At the rev-vdW-DF2 level, an ordered monolayer of the alkene C6H12 (Si-H* + R-CH=CH2 → Si-CH2CH2R*, R = butyl) on Si(110), with one H on each top Si atom (remark: not checked against measurements; a small difference, which magnifies errors) shows a reaction energy per added molecule (on going from 3.19 to 4.79 per nm², negative if favourable) of -1.8 eV.

According to BEEF-vdW on rev-vdW-DF2 geometries, an ordered monolayer of the thiol C12H26S (R-SH → RS* + ½ H2, R = dodecyl) on Ni(111) (clean surface) (remark: not checked against measurements; a small difference, which magnifies errors; at one density or more, not fully relaxed) has a reaction energy per added molecule (on going from 4.81 to 5.50 per nm², negative if favourable) of -1.4 eV.

According to optB88-vdW on rev-vdW-DF2 geometries, an ordered monolayer of the aminosilane C16H37NSi (O-H* + R-SiMe2(NMe2) → O-SiMe2R* + HNMe2, R = dodecyl) on hydroxylated rutile SnO2(110), with 4.7 terminal OH and 4.7 bridging OH per nm² (remark: not checked against measurements; sensitive to the slab's thickness; a small difference, which magnifies errors) has a reaction energy per added molecule (on going from 2.33 to 3.11 per nm², negative if favourable) of -0.5 eV.

At the rev-vdW-DF2 level, an ordered monolayer of the carboxylic acid C7H6O2 (R-COOH → RCOO* + ½ H2, R = phenyl) on Au(111) (clean surface) (remark: not checked against measurements; without the herringbone reconstruction; a small difference, which magnifies errors) shows a reaction energy per added molecule (on going from 3.43 to 3.92 per nm², negative if favourable) of -0.6 eV and a reaction energy per added molecule (on going from 3.92 to 4.58 per nm², negative if favourable) of -0.8 eV.